First-principles data

1. Ga1 Sn1 Te2 (space group P4/mmm), neutral gallium vacancy, 32-site supercell: DFT-r2SCAN average DOS within approximately ±0.4 eV of the Fermi level 0.433 states/eV per atom